Calculated properties

With r2SCAN, we obtain for V substituting for Al in NbRu2Al (Fm-3m) (1 in 8) a substitution energy E_sub of 1.84 eV. With optB88-vdW, we obtain for Ga substituting for Al (next to 10 Al and 2 Ni) in NiAl3 (Pmmm) (1 in 24) (remark: doubtful: it includes the strain energy of another functional's geometry) a substitution energy E_sub of 0.23 eV. Calculations on Sn on the Se site (Sn_Se) in cinnabar-type mercury(II) selenide (1/12 substitution) with r2SCAN+D3(BJ) yield a substitution energy E_sub of 1.60 eV. With HSE06, we obtain for Ga substituting for Cd (site 1 of 3) in Cd3SbBr3 (Pm) (1 in 12) (remark: doubtful) a substitution energy E_sub of 1.49 eV. With r2SCAN+rVV10, we obtain for Ga on the Al site (Ga_Al) (next to 11 Mo and 1 Nb) in NbMo11Al4 (Amm2) (1/8 substitution) a substitution energy E_sub of 0.17 eV. With PBEsol, we obtain for Pt on the Pd site (Pt_Pd) in PdTl2 (I4/mcm) (1/8 substitution) a substitution energy E_sub of 0.26 eV. Calculations on Ga on the Zn site (Ga_Zn) in Cd2ZnSSe2 (Cmc21) (1/6 substitution) with PBEsol yield a substitution energy E_sub of 1.08 eV. Calculations on Sn on the Mg site (Sn_Mg) in CaMg4Pd2 (P42/mnm) (1/16 substitution) with SG4 (remark: doubtful: it includes the strain energy of another functional's geometry) yield a substitution energy E_sub of -0.81 eV. Calculations on a Cd substitutional (Cd_W) (14-fold site) in beta-wolfram (1/32 substitution) with r2SCAN yield a substitution energy E_sub of 2.80 eV. Calculations on In on the Al site (In_Al) in Heusler TiCo2Al (Fm-3m) (1/8 substitution) with PBEsol yield a substitution energy E_sub of 1.51 eV. Calculations on In substituting for Mg in Mg2Sc3Hf (P4/mmm) (1 in 8) with r2SCAN+SOC yield a substitution energy E_sub of -1.22 eV. With HSE06, we obtain for Hf on the Zr site (Hf_Zr) in ZrIrPtZn (I-4m2) (1/8 substitution) (remark: doubtful: it includes the strain energy of another functional's geometry) a substitution energy E_sub of -0.17 eV. With r2SCAN, we obtain for P on the C site (P_C) (site 2 of 2) in LiC2O2 (C2/m) (1/20 substitution) a substitution energy E_sub of 0.82 eV. Calculations on Li substituting for Ta in KTaO3 (Pm-3m) (1 in 8) with PET-OMat-S (machine-learned potential) yield a substitution energy E_sub of 11.96 eV. With SCAN+rVV10, we obtain for I on the Cl site (I_Cl) in N5S5Cl (C2/c) (1/4 substitution) (remark: doubtful: it includes the strain energy of another functional's geometry) a substitution energy E_sub of 0.69 eV. Calculations on Ge on the Si site (Ge_Si) in Y2Pd5Si2 (P4/mmm) (1/8 substitution) with HSE06 yield a substitution energy E_sub of 0.40 eV.